formula; symmetry; case; functional; remark; result
4H-SiC; P63mc; complex of a fluorine dopant on a carbon site and antisite carbon on the silicon sublattice (FC–CSi), Si_h–C_k site pair, total magnetization 1 μ_B (q = 0) and 0 μ_B (q = -1); HSE06 hybrid DFT; such values missed their lab check; full width at half maximum of the emission band at 0 K for hole capture at charge -1 0.56 eV
gaseous Fe(CO)3(OH2); -; name: aquatricarbonyliron; CCSD(T)//ωB97X-D3(BJ); "not checked against measurements; spin-contaminated; a ground state's spin is unsure"; adiabatic electron affinity EA_ad (anion fragments into a weakly bound complex) 1.19 eV
bromine loss from adsorbed SiBr3N(CH3)2 (SiBr3N(CH3)2* → SiBr2N(CH3)2* + Br*) on the Mo/Si-terminated (110) slab of tetragonal MoSi2; -; -; rev-vdW-DF2; further bonds break past the saddle; "TS Si···Br distance (bond cleavage) 3.75 Å; imaginary frequency of the transition state (magnitude, rigid slab) 16 cm^-1; net charge on the adsorbate at the saddle point (Bader partitioning) -0.90 e; ΔZPE‡ (forward) 0.02 eV"
a-InGaZnO (In:Ga:Zn = 3:1:1); -; In atom (bonded to 5 O at 2.06 to 2.18 Å), defect-free, melt-quenched sample 6; r2SCAN with semicore states; "such values missed their lab check, which had only other elements; a learned potential made the glass"; C_Q (e²qQ/h) of ¹¹⁵In 121 MHz
theta-Al2O3; -; diffusion of interstitial gold, path: the lowest for long-range travel along one line, charge +1; HSE06 hybrid DFT; not checked against measurements; migration barrier Em 0.37 eV
single Au adatom on bare rutile TiO2(110); -; -; transition-state theory on rev-vdW-DF2 with r2SCAN+rVV10's prefactor; "the same calculation in r2SCAN+rVV10 missed its lab check on barriers; depends on the slab's thickness"; "surface-diffusion hop rate per path, lowest-barrier direction, 25 °C 1.2e+09 s⁻¹; surface-diffusion hop rate per path, lowest-barrier direction, 100 °C 5.3e+09 s⁻¹; surface-diffusion hop rate per path, lowest-barrier direction, 250 °C 2.9e+10 s⁻¹; surface-diffusion hop rate per path, lowest-barrier direction, 400 °C 7.4e+10 s⁻¹"
N vacancy with added O near the Al2O3/GaN(0001) interface; -; 0.9 Å deep in GaN, interface 2, N-face (000-1) GaN/Al2O3; HISS; "one site in one model; shallow levels aren't counted"; sole stable charge state within the GaN band gap 1 e
zinc-blende SiGe; -; iron dopant on a silicon site (FeSi), an ordered alloy, charge -1, spin 5/2, about Td symmetry, nucleus: Ge with 4 Si at 2.39 to 2.40 Å, 6.06 Å from the atom with the most spin, mean of 12 alike; DD-PBE0 on HSE06 geometries; the ground state is unsure; N↑ − N↓ in the atom's Voronoi cell 0.019 electrons
amorphous indium gallium oxide with an atomic In:Ga ratio of 1:2; -; "O atom (bonded to 1 In and 2 Ga; 1.72 Å from the defect) at interstitial H (charge -1; as a hydroxyl; nearest metals Ga at 2.5 Å, In at 2.6 Å, Ga at 2.8 Å, In at 2.9 Å and Ga at 2.9 Å)"; LAK on r2SCAN geometries; "such values missed their lab check; a learned potential made the glass; metals trap two of the electrons, and in HSE06 such forms are almost never as stable as charge +1; includes a lasting rearrangement of the glass; the sign means little, as η is near 1"; oxygen-17 quadrupolar coupling C_Q -3.92 MHz
a-InGaZnO (In:Ga:Zn = 10:1:1); -; "O atom (of a hydroxyl; neighbours Zn at 2.05 Å (which has 5 O), In at 2.26 Å (6 O), In at 2.27 Å (6 O); H at 0.968 Å; 0.97 Å from the defect) at interstitial H (charge +1; as a hydroxyl; nearest metals Zn at 2.5 Å, In at 2.7 Å, In at 2.8 Å, In at 2.8 Å and In at 3.4 Å)"; r2SCAN meta-GGA; "such values missed their lab check; a learned potential made the glass"; "oxygen-17 quadrupolar coupling C_Q -6.75 MHz; quadrupolar asymmetry parameter ηQ 0.23"
amorphous gallium zinc oxide with an atomic Ga:Zn ratio of 1:5; -; "Zn atom (with a share of the trapped electrons; neighbours O at 1.99, 2.01 and 2.13 Å; nearest metal Zn at 2.48 Å; 1.72 Å from the defect) at an O vacancy holding one H (charge -1; as H on metal; the missing O was bonded to 4 Zn; nearest metals Zn at 1.6 Å, Zn at 1.7 Å, Zn at 1.7 Å, Zn at 2.2 Å and Zn at 3.5 Å)"; HSE06 on r2SCAN geometries; "such values missed their lab check; a learned potential made the glass; metals trap two of the electrons, and in HSE06 such forms are almost never as stable as charge +1"; "⁶⁷Zn quadrupolar coupling constant C_Q 18.7 MHz; quadrupolar asymmetry parameter ηQ 0.73"
2H-AlN; -; manganese dopant on an aluminum site (MnAl), charge 0, spin 2, about C3v symmetry, nucleus: Al with 4 N at 1.89 to 1.92 Å, 4.93 Å from the atom with the most spin; PBEsol on HSE06 geometries; the isotropic part lacks core polarization; "isotropic ²⁷Al HFCC 0.19 MHz; ²⁷Al dipolar hyperfine coupling b (A∥ = a_iso + 2b) 0.14 MHz"